Calculated properties

r2SCAN meta-GGA gives an O vacancy near the a-Al₂O₃/c-In₂O₃(001) (bixbyite) interface (2.4 Å past interface 1 into the bixbyite In₂O₃) (remark: one site in one model; one charge is only metastable; the same calculation in HSE06 missed its lab check) a position of the +2/+1 defect level above the bixbyite In₂O₃ valence band maximum of 2.06 eV, a position of the +2/0 defect level above the bixbyite In₂O₃ valence band maximum of 1.97 eV and a position of the +1/0 defect level above the bixbyite In₂O₃ valence band maximum of 1.87 eV.